DFT (r2SCAN) run on triclinic Rb2MgZn2Si2H10(01-1) slab [P-1] finished: surface energy per unit area = 0.08 J/m²
r²SCAN+rVV10 run on cubic NaLi2Sb(111) slab [Fm-3m] (remark: may be polar) finished: surface energy per unit area = 0.76 J/m²
DFT (r2SCAN) run on cubic CsGe(100) slab [P-43n] finished: surface energy per unit area = 0.21 J/m²
DFT (r2SCAN) run on rhombohedral Mn3CoSi4(10-11) slab [R3] finished: surface energy per unit area = 1.81 J/m²
DFT (r2SCAN) run on tetragonal YBiO(100) slab [P4/nmm] finished: surface energy per unit area = 0.50 J/m²
DFT (r2SCAN) run on monoclinic Na2Y2B2TeO10(010) slab [P2_1/c] finished: surface energy per unit area = 0.75 J/m²
DFT (r2SCAN) run on cubic NiPt(331) slab [Fd-3m] finished: surface energy per unit area = 1.98 J/m²
DFT (r2SCAN) run on orthorhombic Ca2Pd2Ga(112) slab [Immm] finished: surface energy per unit area = 0.91 J/m²
DFT (r2SCAN) run on tetragonal CaY4Cu4Zn(120) slab [P4/m] finished: surface energy per unit area = 1.16 J/m²
DFT (r2SCAN) run on monoclinic iron orthotantalate(11-1) slab [P2/c] finished: surface energy per unit area = 0.78 J/m²
r²SCAN+U+rVV10 run on triclinic V2W2O11(001) slab [P-1] finished: surface energy per unit area = 0.52 J/m²
DFT (r2SCAN) run on ZrMnAl [Cmcm], (101) surface finished: surface energy per unit area = 1.82 J/m²
DFT (r2SCAN) run on trigonal MgPa2O6(0001) slab [P-31m] (remark: may be polar) finished: surface energy per unit area = 0.83 J/m²
DFT (r2SCAN) run on orthorhombic Al2GeO5(010) slab [Pnma] finished: surface energy per unit area = 0.78 J/m²
DFT (LDA) run on CsSc2S3 [P-3m1], (0001) surface finished: surface energy per unit area = 0.46 J/m²
DFT (r2SCAN) run on monoclinic AgIr(SO4)2(001) slab [C2/m] finished: surface energy per unit area = 0.41 J/m²
DFT (r2SCAN) run on γ2-Mn5Al8(01-12) slab finished: surface energy per unit area = 1.59 J/m²
DFT (r2SCAN) run on Li2Ga2TiGeO8 [P212121], (100) surface finished: surface energy per unit area = 0.93 J/m²
r²SCAN+rVV10 run on Ba2Pt [Pnma], (101) surface finished: surface energy per unit area = 0.41 J/m²
r²SCAN+rVV10 run on monoclinic LaMgSiO4F(100) slab [C2/c] finished: surface energy per unit area = 0.75 J/m²
DFT (r2SCAN) run on triclinic V2Si4O13(010) slab [P1] (remark: may be polar) finished: surface energy per unit area = 1.24 J/m²
DFT (r2SCAN) run on cubic Si15C12N4(100) slab [I-43m] (remark: may be polar) finished: surface energy per unit area = 3.51 J/m²
DFT (r2SCAN) run on monoclinic RuOs3P8(10-1) slab [P2/m] finished: surface energy per unit area = 2.12 J/m²
DFT (r2SCAN) run on tetragonal VZn(001) slab [P4/nmm] finished: surface energy per unit area = 1.31 J/m²
DFT (r2SCAN) run on hexagonal Hg3Al2C(10-12) slab [P6_3/mmc] finished: surface energy per unit area = 0.63 J/m²
DFT (r2SCAN) run on ThMo2O8 [P21/c], (101) surface finished: surface energy per unit area = 0.58 J/m²
DFT (r2SCAN) run on orthorhombic HfTa2Co2CuInSn2(112) slab [Imm2], no spin (remark: may be polar) finished: surface energy per unit area = 2.13 J/m²
r²SCAN+rVV10 run on trigonal Ga37As34(10-10) slab [P3m1] finished: surface energy per unit area = 0.67 J/m²
DFT (r2SCAN) run on orthorhombic Sr2VO4I(001) slab [Pbcm] finished: surface energy per unit area = 0.50 J/m²
DFT (r2SCAN) run on hexagonal Ba2Th3Sn3C(11-21) slab [P6_3/mcm] finished: surface energy per unit area = 0.78 J/m²
DFT-PBEsol run on Ba2IrTaO6 [Fm-3m], (211) surface finished: surface energy per unit area = 1.53 J/m²
r²SCAN+D4 run on AsPSe3 [P21/c], (102) surface finished: surface energy per unit area = 0.12 J/m²